Calculations on a Ga atom (bonded to 4 O at 1.84 to 1.90 Å) in amorphous InGaZnO<sub>4</sub> with a low mass density of 5.53 g cm⁻³ (pristine structure from quench run 3) with r²SCAN (remark: such values missed their lab check; a learned potential made the glass) yield a C_Q (e²qQ/h) of ⁷¹Ga of -15.8 MHz and an electric field gradient asymmetry parameter of 0.42.